First-principles data

[r2SCAN] Ag2Ba6PdPt (space group No. 14): ρλ along the worst axis = 65.9 ×10⁻¹⁶ Ω m²
[r2SCAN] Cu2TiZn3 (space group No. 123): ρλ along the worst axis = 26.0 ×10⁻¹⁶ Ω m²
[r2SCAN] Yb5Pd2 (space group C2/c): ρλ along the worst axis = 43.2 ×10⁻¹⁶ Ω m²
[r2SCAN+rVV10] Bi2CoLa6 (space group No. 38): ρλ along the worst axis = 69.9 ×10⁻¹⁶ Ω m², transport spin polarisation = 37 %
[r2SCAN] CdHg4Li2Mg (space group No. 166): ρλ along the worst axis = 11.8 ×10⁻¹⁶ Ω m²
[r2SCAN] GaRhRuV (space group No. 99): ρλ along the worst axis = 58.4 ×10⁻¹⁶ Ω m², transport spin polarisation = 29 %
[r2SCAN] Ag8Mg2Sn (space group No. 12): ρλ along the worst axis = 14.2 ×10⁻¹⁶ Ω m²
[r2SCAN] Au2Pd6Zr (space group No. 136): ρλ along the worst axis = 22.5 ×10⁻¹⁶ Ω m²
[r2SCAN] GaSe8Ti3V (space group No. 160): ρλ along the worst axis = 202 ×10⁻¹⁶ Ω m², transport spin polarisation = -100 %
[r2SCAN] Au2CaY (space group No. 123): ρλ along the worst axis = 10.3 ×10⁻¹⁶ Ω m²
[r2SCAN] NiRh5V6 (space group No. 71): ρλ along the worst axis = 15.1 ×10⁻¹⁶ Ω m²
[r2SCAN] GeNi2Te (space group No. 59): ρλ along the worst axis = 13.1 ×10⁻¹⁶ Ω m²